Within r2SCAN, ZnFeMg (Imma, No. 74) is found to have an electrons per atom (filled shells, Fe 3d) of 6.9, a band centre from the Fermi level (filled shells, Fe 3d) of -2.47 eV, an electrons per atom (filled shells, Zn 3d) of 10 and a band centre from the Fermi level (filled shells, Zn 3d) of -7.44 eV. Within r2SCAN, CaLi6Cl8 (Fm-3m, No. 225) is found to have a volume of 19.0 Å³/atom. Within r2SCAN+rVV10 shifted to the HSE06 gap, NpCs2O2S2 (C2/m, No. 12) is found to have a refractive index at 589 nm (at 18° from a) of 2.02, a refractive index at 589 nm (at 11° from c) of 2.25 and a refractive index at 589 nm (along b) of 2.72. Within r2SCAN, HfGaAcO5 (C2/c, No. 15) is found to have an electrons per atom (filled shells, Ga 4s) of 0.5, a band centre from the valence band top (filled shells, Ga 4s) of -5.09 eV, an electrons per atom (filled shells, Ga 4p) of 0.7, a band centre from the valence band top (filled shells, Ga 4p) of -2.91 eV, an electrons per atom (filled shells, Ac 6d) of 1.0 and a band centre from the valence band top (filled shells, Ac 6d) of -2.21 eV. Within r2SCAN, GaIn2Pd4Y (R-3m, No. 166) is found to have an absorption of a small sphere in water (400 to 700 nm) of 24 μm²/μm³ and an absorption of a small sphere in water (700 to 1350 nm) of 5.4 μm²/μm³. LiSH·H2O (C2/m, No. 12) was studied in r2SCAN+rVV10, where its hole mass (at 27° from c) equals 3.7 m_e, its hole mass (at 18° from [101]) equals 5.2 m_e and its hole mass (along b) equals 6.3 m_e. Within r2SCAN, ZnNb4 (C2/m, No. 12) is found to have a unscreened plasma energy of free electrons of 4.71 eV, a least unscreened plasma energy over polarisations of 4.18 eV, a lowest plasmon of 19.48 eV, a plasmonic quality −ε1/ε2 at 633 nm of 0.33, a sunlight absorbed by an opaque piece of 32 % and a daylight through a 10 nm film of 17 %. PdNi3CaB (P6/mmm, No. 191) was studied in r2SCAN, where its states at the Fermi level per eV per atom of its element (Ca 3d) equals 0.14, its states at the Fermi level per eV per atom of its element (Ni 3d) equals 0.43, its states at the Fermi level per eV per atom of its element (Pd 4d) equals 0.31 and its states at the Fermi level per eV per atom of its element (B 2p) equals 0.20.